Computed values

Calculations on Na on Pd's site in Pd2Si [P-62m] (the lowest of the inequivalent sites) with PBEsol on r²SCAN geometries (remark: not checked against measurements) yield a solution energy of Na relative to bulk Na and bulk Pd of 1.12 eV. With DFT (r2SCAN), we obtain for an O atom (bonded to 2 Ga and 1 Zn; 3.44 Å from the defect) at interstitial H (charge +1; as a hydroxyl; nearest metals Ga at 2.3 Å, Zn at 2.3 Å, Ga at 2.4 Å, Ga at 2.5 Å and In at 2.8 Å) in amorphous In-Ga-Zn oxide (In:Ga:Zn = 1:4:1) (remark: not checked against measurements; a learned potential made the glass; without the cell's charged background, about 0.2 eV higher per unit of positive charge; with the core hole its sign may differ) an initial-state O 1s core-level shift (CLS) from the mean O binding energy in the defect-free film of -0.08 eV and an initial-state contribution to the O 1s binding energy shift, referenced to the same atom with no defect present of 0.13 eV. With r²SCAN on r²SCAN+rVV10 geometries, we obtain for a surface Co atom (bonded to 9 Co, and to Cl of the adsorbate; 0.1 Å above the adsorbate-free surface's top heavy atom; one of 4 alike) beside intact adsorbed TaCl5 on bare Co(0001) slab (surface concentration Γ = 1.19 nm⁻²) a Co Bader charge (ground state) of 0.11 e, a q_Bader(Co) with the core hole (hole charge included) of -0.01 e, a Co local magnetic moment (spin part, ground state) of 1.83 Bohr magnetons and a m_spin at the Co site (core hole present) of 0.49 Bohr magnetons. With DD-PBE0 on HSE06 geometries, we obtain for a complex of an yttrium-on-zirconium substitution and a nitrogen-on-oxygen substitution (YZr–NO) in m-ZrO2 (charge +3, spin 1/2, on the O site with 3 Zr at a mean 2.09 Å, about C1 symmetry, nucleus: Zr with 6 O at 2.07 to 2.20 Å and 1 N at 2.42 Å, 2.42 Å from the atom with the most spin) a CQ(⁹¹Zr) of -48.3 MHz and a Voronoi atomic spin population ρ of -0.004 electrons. Calculations on a complex of an interstitial hydrogen atom and an aluminum-on-silicon substitution (H_i–Al_Si) in β-Si3N4 [P63/m] (spin magnetic moments of 0 and 1 μB in charge states 0 and -1, respectively, metastable in charge state 0) with HISS (remark: one charge is never the lowest (negative U); this method missed its lab check) yield a (-1/0) thermodynamic transition level above the valence band edge of 5.13 eV and a (-1/0) thermodynamic transition level below the conduction band edge of 1.49 eV. Calculations on the reaction O-H* + InMe3 → O-InMe2* + CH4 (first ligand exchange) on hydroxyl-covered (0001) face of hexagonal La2O3 with an areal density of 10.0 OH nm⁻² (cell cross-section 1.20 nm² parallel to the surface) with transition-state theory on r²SCAN+rVV10 (remark: this method missed its lab check on barriers) yield a log10[k(100 °C)/s⁻¹], starting from the adsorbed state of 3.4, a log10[k(200 °C)/s⁻¹], starting from the adsorbed state of 5.3, a log10[k(300 °C)/s⁻¹], starting from the adsorbed state of 6.5 and a log10[k(400 °C)/s⁻¹], starting from the adsorbed state of 7.3. With r²SCAN molecular dynamics, we obtain for the recoil ejection of HfCl4 from the surface of initially bare amorphous HfO2, then with 7.5 HCl per nm² added (outward-normal kick to the whole HfCl4 group incl. shared ligands, 2 Hf-Cl and 2 Cl-Hf bonds to the surface, Hf 2.09 Å below the highest atom, 1.19 nm² cell, 0 K, single trajectory at 4.046 eV recoil) (remark: may be off, as the trajectory didn't conserve energy well; a learned potential made the glass) a F_restoring on HfCl4 at t = 514.3 fs of -0.14 eV/Å, a F_restoring on HfCl4 at t = 625.3 fs of 0.02 eV/Å and a F_restoring on HfCl4 at t = 737.8 fs of 0.03 eV/Å. Calculations on an O atom (bonded to 1 In, 2 Ga and 1 Zn at 1.86 to 2.23 Å) in amorphous 1:2:1 indium-gallium-zinc oxide (quenched structure 5, no defects) with r²SCAN with semicore states (remark: such values missed their lab check; a learned potential made the glass) yield a ¹⁷O QCC (C_Q) of 4.43 MHz. Calculations on the etch step (*Ge)SiF3 + F(g) → *Ge• + SiF4(g) (F• breaking the last Si-Ge back bond, from the Si side) on Ge(111) with every top Ge atom bearing a single H (simulation cell with a 1.25 nm² cross-section parallel to the surface) with r²SCAN+rVV10 (remark: this method missed its lab check on barriers; its electronic state is in doubt; no saddle was found; semilocal DFT tends to lower or remove radicals' barriers) yield an overall activation energy with desorption included, taken as the largest climb from any state to a later one of 0.20 eV. Calculations on an O atom (in O2; bonded to O, and to Si of the surface) of reacted O3 (split into O2 (on Si) and H2NO (with NH2 from the slab, with no bond to the surface)) on amorphous Si2N2O with surface densities of 1.7 NH2, 3.4 OH and 3.4 NH per nm² (surface concentration Γ = 0.85 nm⁻²) with PBEsol ΔSCF on r²SCAN+rVV10 geometries (remark: not checked against measurements; one small patch, and a learned potential made the glass; the surface is metastable, as it has a lower form; other products may be lower) yield an O 1s binding energy shift relative to O bonded to O in gas-phase O3 of -3.60 eV. With r²SCAN+rVV10 on r²SCAN geometries, we obtain for an excess Mg atom in non-crystalline La2Si2O7 (midgap Fermi level) (remark: not checked against measurements; a learned potential made the glass) a most stable charge state of 2 e. With DFT (r2SCAN), we obtain for a complex of a germanium-on-gallium substitution and a calcium-on-gallium substitution (GeGa–CaGa) in wurtzite GaN (in the q = 0 charge state) (remark: such values missed their lab check) a N 1s XPS binding energy shift from the pristine host (initial-state approximation, one atom 1.3 Å away from the defect center) of -0.40 eV, a N 1s XPS binding energy shift from the pristine host (initial-state approximation, one atom 2.0 Å away from the defect center) of 0.69 eV, a mean initial-state N 1s binding energy shift of 2 atoms at 2.8 Å from the defect centre, relative to the pristine crystal of -1.04 eV, a mean initial-state N 1s binding energy shift of 2 atoms at 3.1 Å from the defect centre, relative to the pristine crystal of 0.58 eV and a N 1s XPS binding energy shift from the pristine host (initial-state approximation, one atom 3.7 Å away from the defect center) of -1.03 eV. With r²SCAN on HSE06 geometries, we obtain for a palladium-on-aluminum substitution (PdAl) in alpha-Al2O3 [R-3c] (charge 0, spin 1/2, about C1 symmetry, nucleus: O with 4 Al at 1.85 to 1.98 Å, 4.7 Å from the atom with the most spin) (remark: in a test radical the isotropic part was over 25% off the all-electron value) a ¹⁷O hyperfine coupling (Axx + Ayy + Azz)/3 of -4.49 MHz and an A_dip(¹⁷O) (A∥ = A_iso + 2A_dip) of -1.62 MHz. Calculations on Ca/Mo-codoped HfO2 in the antipolar Pbca phase, 3.12 cation% Ca and 3.12 cation% Mo (zero stress, one Hf30CaMoO64 special quasirandom structure (SQS)) with DFT (r2SCAN) (remark: not checked against measurements) yield an energy relative to the polar orthorhombic Pca2_1 phase of -15.5 meV per formula unit. With DFT (r2SCAN), we obtain for interstitial C next to interstitial C in C [Fd-3m] (charge -1, C1 symmetry, local vibrational mode: the 7th highest of 9 found about its light atoms) an ω_harm of 1452 cm-1. Calculations on the reaction C=C + HCl → C(Cl)-CH of one molecule with one C=C bond in a-C:H (36 at.% H, C96H54) (at one 1.34 Å bond picked for a low transition state, with the attacked C bonded to 3 C, and the double bond's other C to 1 H and 2 C at angles of 110° and 126° to the bond, at the transition state) with r²SCAN+rVV10 (remark: the glass is a bond-switching model) yield an imaginary vibrational frequency with the remaining glass atoms frozen of 109 cm-1, a distance from the attacked C to the double bond's other C of 1.42 Å, a C–Cl distance (attacked atom to the molecule's Cl) of 3.14 angstrom, a distance between the Cl of the molecule and the transferred H of 1.96 angstrom and a distance from the double bond's other C to the transferred H of 1.19 Å. Calculations on Y migration by the vacancy mechanism in ScAl [Pm-3m] (on Sc's site, paired with a vacancy of Sc) with DFT (r2SCAN) yield a net atomic charge of Y from Bader analysis, lowest-energy state of 1.26 e, an Y magnetic moment in the lowest-energy configuration of 0 Bohr magnetons, a defect relaxation volume in the ground state of -2.7 Å³, a minimum Y-Al distance in the ground state of 2.99 angstrom and a minimum Y-Sc distance in the ground state of 3.33 angstrom. Calculations on the splitting of adsorbed CN into C and N adatoms on Al/Ru-terminated RuAl(110) with harmonic transition-state theory on rev-vdW-DF2 (remark: this method missed its lab check on barriers; the surface itself rearranges) yield a log10 of the forward rate constant in s⁻¹ at 200 °C of -2.2, a log10 of the forward rate constant in s⁻¹ at 300 °C of 0.4, a log10 of the forward rate constant in s⁻¹ at 400 °C of 2.2 and a log10 of the reverse rate coefficient in s⁻¹ per surface site at 300 °C, for unit coverages of the reacting species of -4.8. With r²SCAN+rVV10, we obtain for an O atom (bonded to H and C, and to Zn of the surface; donating an H bond to S) of intact adsorbed EtOH on bare zinc-blende ZnS(110) (surface concentration Γ = 0.82 nm⁻²) an internuclear distance of the oxygen-hydrogen bond of 0.97 angstrom, an internuclear distance of the oxygen-carbon bond of 1.45 angstrom, a length of the O-Zn bond to the substrate of 2.08 angstrom, a H-bond distance between its own H and the accepting S atom of 2.56 angstrom and a Δz above the uppermost heavy atom of the adsorbate-free surface of 1.3 angstrom. With PBEsol ΔSCF on HSE06 geometries, we obtain for an O atom (bonded to 3 Al at 1.77 to 1.78 Å; 3.8 Å into the amorphous Al2O3 from the interface) in a stack of orthorhombic HfO2(100) on amorphous Al2O3 (remark: atoms' shifts narrowly missed their lab check; one small model of the interface) an O 1s binding energy shift relative to the average inside the amorphous Al2O3 of 0.53 eV, an O 1s binding-energy shift in the initial-state approximation, referenced to the mean line inside the amorphous Al2O3 layer of 0.38 eV and an O 1s final-state shift vs. the mean BE inside the a-Al2O3 layer of 0.15 eV. Calculations on the etch step *Ga + *AsH + HF(g) + NH3(g) → *Ga-F + *AsH-H + NH3(g) (HF splitting its H-F bond over Ga and AsH, with NH3 as the proton's relay) on OH/H-terminated GaAs(110) (OH on every top Ga, H on every top As) (simulation cell with a 1.35 nm² cross-section parallel to the surface) with ωB97M-V//r²SCAN+rVV10 (remark: not checked against measurements; other bonds change too; the surface is metastable, as it has a lower form) yield a backward barrier from the adsorbed product state of 0.39 eV. Calculations on a Zn atom (bonded to 4 O; 3.78 Å from the defect) at interstitial H (charge -1; as H on metal; nearest metals Zn at 1.7 Å, Zn at 1.8 Å, Zn at 2.2 Å, Zn at 2.7 Å and Zn at 2.7 Å) in amorphous In-Zn oxide (In:Zn = 1:5) with DFT (r2SCAN) (remark: such values missed their lab check; a learned potential made the glass; usually not the lowest form at this charge) yield a zinc-67 quadrupolar coupling C_Q of 9.9 MHz and a quadrupole asymmetry parameter η of 0.78. With HISS, we obtain for a substitutional fluorine impurity (F_O) in amorphous In-Ga-Zn-O of composition In:Ga:Zn = 2:2:1 (n-type limit (EF at the CBM), ½F2 and ½O2 reservoirs, O site with pre-defect bonds to In of 2.10, 2.11, 2.16 and 2.65 Å) (remark: a learned potential made the glass; not checked against measurements; one site in one model) a defect formation energy, q = +1 of -0.50 eV. Calculations on SiH3Cl* → SiH3* + Cl* on Si-terminated C54-TiSi2(111) with preadsorbed N(CH3)2 at 3.7 nm⁻² (1.36 nm² of surface per periodic cell) with harmonic transition-state theory on optB88-vdW//rev-vdW-DF2 (remark: the same calculation in rev-vdW-DF2 missed its lab check on clean surfaces' barriers; the layer rearranges into a higher form than its reference, and a lower one may exist) yield a log10 of the reverse rate coefficient in s⁻¹ per surface site at 300 °C, for unit coverages of the reacting species of 3.8 and a log10(reaction probability per collision from the gas) at 300 °C, site blocking by the layer ignored of -8.1. Calculations on a molybdenum-on-ruthenium substitution (MoRu) in Al3Ru2 [I4/mmm] (element-rich limits at μi = μi(pure element) or where a vacancy formation energy reaches zero, other compounds neglected) with RPBE on r²SCAN geometries (remark: not checked against measurements) yield a defect formation energy of dissolved Mo, Ru-rich chemical potentials, bulk Mo reference of 1.89 eV and a defect formation energy of dissolved Mo, Al-rich chemical potentials, bulk Mo reference of 0.21 eV. Calculations on a complex of an oxygen-on-carbon substitution and a gallium-on-silicon substitution (OC–GaSi) in 4H-SiC (4H polytype, charge 0, spin 1/2, on the hexagonal site of Si and the quasi-cubic site of C, about C1 symmetry, nucleus: Si with 4 C at 1.88 to 1.90 Å, 2.88 Å from the atom with the most spin) with DD-PBE0 on HSE06 geometries (remark: the isotropic part lacks core polarization) yield a ²⁹Si isotropic hyperfine coupling constant of -51.4 MHz and a ²⁹Si dipolar hyperfine coupling T (A∥ = a_iso + 2T) of -1.90 MHz. Calculations on the reaction O-Ni(dmap)* + H2O → O-Ni(OH)* + Hdmap (co-reactant's ligand exchange; following O-H* + Ni(dmap)2 → O-Ni(dmap)* + Hdmap; the grafted Ni is bonded to one O of the surface; dmap = 1-dimethylamino-2-propoxo) on hydroxylated α-cristobalite SiO2(101) with 4.9 single silanols per nm² (cell cross-section 1.63 nm² parallel to the surface) with RPBE//r²SCAN+rVV10 (remark: r2SCAN+rVV10 missed its lab check on barriers; a higher saddle may lie on the way; the reference surface isn't in its lowest form; the reference surface relaxed to a lower form) yield an activation energy from the adsorbed state of 0.66 eV, an apparent barrier referenced to separated reactants of 0.31 eV, a backward barrier from the adsorbed products of 0.04 eV and an overall reaction barrier, maximum energy rise from any state to a subsequent state, including product desorption of 0.76 eV. With transition-state theory with Eckart tunneling on r²SCAN-D4//ωB97X-D3(BJ), we obtain for the gas-phase oxidative addition Rh(EtCp) + HF → RhH(EtCp)F (remark: the same calculation in ωB97M-V missed its lab check on rates; needs a change of spin, so may be far slower; another path, which needs no crossing of spins, may set the rate; may be far slower at low pressure) a log10(k∞/cm³ molecule⁻¹ s⁻¹) at 100 °C on the singlet surface of -10.3, a log10(k∞/cm³ molecule⁻¹ s⁻¹) at 200 °C on the singlet surface of -11.0, a log10(k∞/cm³ molecule⁻¹ s⁻¹) at 300 °C on the singlet surface of -11.4 and a log10(k∞/cm³ molecule⁻¹ s⁻¹) at 400 °C on the singlet surface of -11.7. Calculations on Co segregated to the coincidence interface between Cu(111) and Mo(110) (A = 1.11 nm² per solute, coincidence lattice of 10:8 surface meshes, azimuthal rotation 5.3°, Mo strained by 0.3% and -1.7%) with RPBE (remark: not checked against measurements; an idealized interface, with no sites tried inside the Mo) yield a min E_seg vs. substitutional solute in bulk Cu (E_seg < 0: segregation favored) of -0.34 eV. With DFT (r2SCAN), we obtain for GaSb [F-43m] (in hydrostatic tension) a ΔV/V0 at an average linear strain of 0.8% of 2.4 %, a ΔV/V0 at an average linear strain of 2% of 6.1 %, a ΔV/V0 at an average linear strain of 4% of 12.5 %, a ΔV/V0 at an average linear strain of 6% of 19.1 %, a ΔV/V0 at an average linear strain of 8% of 26.0 % and a ΔV/V0 at an average linear strain of 10% of 33.1 %. With rev-vdW-DF2, we obtain for the reaction cyclo[C(CH2CH3)CH2CH2CHCH]* → EtCpH* + H* on Al-terminated NiAl(100) (EtCpH: 1-ethylcyclopentadiene) (remark: this method missed its lab check; the barrier may be too low, as DFT didn't follow the whole path) an activation energy from the adsorbed reactant of 0.86 eV. With hybrid DFT (HSE06), we obtain for a strontium-on-aluminum substitution (SrAl) in wurtzite AlN (charge +1, spin 1, about Cs symmetry, nucleus: Sr with 5 N at 2.28 to 2.90 Å, part of the defect, 2.3 Å from the atom with the most spin) a ⁸⁷Sr QCC (eQV_zz/h) of -73.4 MHz, a η of 0.83, a Voronoi atomic spin population ρ of 0.106 electrons, a site-projected net spin of s character (PAW sphere) of 0.021 electrons, a p-orbital spin population in the atom's PAW sphere of 0.044 electrons and an integrated d spin density inside the atomic PAW sphere of 0.099 electrons.